compound & symmetry & theory & remark & surface band gap (semilocal DFT) [eV] \\
\hline
TlGeCl3 & P212121 & a search for surface states (r2SCAN+rVV10) & may differ on a face or cut of like energy & 3.62 \\